transition-state theory on optB88-vdW//r2SCAN+rVV10 gives tricarbonyl(cycloheptatriene)molybdenum adsorbed on a full inhibitor layer of acetylacetone (enol) (bound by Hacac + NH2* → C5H7O2* + NH3; 3.4 per nm²), less one molecule per cell, on amorphous Si₃N₄ film surface with NH₂ and NH site densities of 4.3 and 4.3 nm⁻², respectively (1.16 nm² surface unit cell) (remark: not checked against measurements; one patch of a glass that a learned potential made; the slab has a lower form; with estimated vibrations) a molecular desorption activation energy from the local Arrhenius slope at 250 °C of 0.94 eV, a log10(k_des/s⁻¹) for molecular desorption at 150 °C of 6.7, a log10(k_des/s⁻¹) for molecular desorption at 250 °C of 8.9 and a log10(k_des/s⁻¹) for molecular desorption at 350 °C of 10.3.

transition-state theory on rev-vdW-DF2//r2SCAN+rVV10 predicts that bis(ethylcyclopentadienyl)ruthenium adsorbed on a full inhibitor layer of 3-hexyne (bound by hexyne → C6H9* + ½ H2; 2.8 per nm²) on bare TiN(100) (1.78 nm² cell) (remark: not checked against measurements; its electronic state is in doubt; with estimated vibrations) has a molecular desorption activation energy from the local Arrhenius slope at 250 °C of 0.54 eV, a log10(k_des/s⁻¹) for molecular desorption at 150 °C of 11.7 and a log10(k_des/s⁻¹) for molecular desorption at 250 °C of 13.0.

transition-state theory on ωB97M-V//r2SCAN+rVV10 gives methoxo(methyl)bis(methylcyclopentadienyl)hafnium adsorbed on amorphous SiO2 with 4.1 OH per nm² (1.45 nm² cell) (remark: not checked against measurements; one patch of a glass that a learned potential made; the reference surface relaxed to a lower form; the slab has a lower form) a molecular desorption activation energy from the local Arrhenius slope at 250 °C of 1.51 eV, a log10(k_des/s⁻¹) for molecular desorption at 150 °C of 1.9, a log10(k_des/s⁻¹) for molecular desorption at 250 °C of 5.4, a log10(k_des/s⁻¹) for molecular desorption at 350 °C of 7.7 and a log10(k_des/s⁻¹) for molecular desorption at 450 °C of 9.4.

transition-state theory on rev-vdW-DF2//r2SCAN+rVV10 predicts that RuO4 adsorbed on a full inhibitor layer of trimethoxy(propyl)silane (bound by Si(nPr)(OMe)3 → SiC6H15O3* + ½ H2; 1.9 per nm²) on bare ruthenium(0001) (1.57 nm² surface unit cell) (remark: not checked against measurements; its electronic state is in doubt; with estimated vibrations) has a molecular desorption activation energy from the local Arrhenius slope at 250 °C of 3.05 eV, a log10(k_des/s⁻¹) for molecular desorption at 150 °C of -18.6, a log10(k_des/s⁻¹) for molecular desorption at 250 °C of -11.7 and a log10(k_des/s⁻¹) for molecular desorption at 350 °C of -7.0.

transition-state theory on rev-vdW-DF2//r2SCAN+rVV10 predicts that SiH3(NSi2H6) adsorbed on a full inhibitor layer of aniline (bound by aniline → C6H6N* + ½ H2; 2.0 per nm²), less one molecule per cell, on bare tungsten(110) (1.48 nm² surface unit cell) (remark: not checked against measurements; with estimated vibrations) has a molecular desorption activation energy from the local Arrhenius slope at 250 °C of 5.54 eV, a log10(k_des/s⁻¹) for molecular desorption at 150 °C of -44.4, a log10(k_des/s⁻¹) for molecular desorption at 250 °C of -31.8 and a log10(k_des/s⁻¹) for molecular desorption at 350 °C of -23.2.